Calculated properties

Calculations on a V_O–NH complex near the a-SiO2/a-InGaZnO4 interface (model 2) (1.7 Å into the amorphous SiO2 from interface 1) with r2SCAN (remark: one site in one model; a nearby site is lower; a lower state of another sort isn't counted; includes a wider rearrangement of the stack; not checked against measurements) yield a NH binding energy (positive = bound) vs. the free radical, charge state +1 before and after of 5.35 eV.

Calculations on an O vacancy with extra NH, near the a-Al2O3/a-InGaZnO4 interface (1.5 Å into the amorphous InGaZnO4 from interface 1) with r2SCAN (remark: one site in one model; a nearby site is lower; a lower state of another sort isn't counted; a lower structure may be missing; the passivant doesn't stay bonded at the defect; includes a wider rearrangement of the stack; not checked against measurements) yield an E_b vs. free NH radical (E_F = E_VBM of a-InGaZnO4, positive if bound) of 3.83 eV.

With HISS, we obtain for an O vacancy with extra NH, near the a-HfO2/a-In2O3 interface (0.6 Å into the amorphous In2O3 from interface 1) (remark: one site in one model; a lower structure may be missing; the passivant doesn't stay bonded at the defect; includes a wider rearrangement of the stack; not checked against measurements) an E_b vs. free NH radical (E_F = E_VBM of a-In2O3, positive if bound) of 6.96 eV and an energy released on attaching a gas-phase NH radical with E_F midway between the VBM and CBM of amorphous In2O3 of 4.00 eV.